{"compound": "amorphous In-Ga oxide (In:Ga = 1:2)", "system": "Ga atom (bonded to 5 O; 3.46 Å from the defect) at interstitial H (charge -1; as H on metal; nearest metals Ga at 1.5 Å, In at 3.0 Å, In at 3.0 Å, Ga at 3.1 Å and Ga at 3.2 Å)", "method": "HSE06 on r2SCAN geometries", "remark": "such values missed their lab check; a learned potential made the glass; usually not the lowest form at this charge", "⁷¹Ga quadrupolar coupling constant C_Q [MHz]": -24.1}